Calculated properties

compound & symmetry & system & theory & remark & result \\
\hline
Rh2PtCuAl8 & C222 & Co substituting for Cu, 1 in 4 & hybrid DFT (HSE06) & doubtful: the cells may differ in a second way, such as a distortion that only some of them made, so their differences needn't come from the stated change & DOS within ~0.4 eV of E$_F$ 0.294 states/eV per atom \\
MgAgSn & No. 216 & neutral magnesium on the silver site, simulation box of 24 atoms & BEEF-vdW & - & DOS within ~0.4 eV of E$_F$ 0.367 states/eV per atom \\
AlB2-type manganese diboride & - & cadmium-on-manganese substitution, substituted fraction x = 1/8 & DFT-PBEsol & - & DOS within ~0.4 eV of E$_F$ 0.345 states/eV per atom; spin polarization near the Fermi level 16.15 %; cell spin magnetic moment 3.205 μB; largest local magnetic moment (spin contribution) 2.366 μB \\
LaCoGe$_3$ & No. 107 & indium-on-germanium substitution (5-fold site), substituted fraction x = 1/15 & DFT (r2SCAN) & - & substitution energy 0.67 eV \\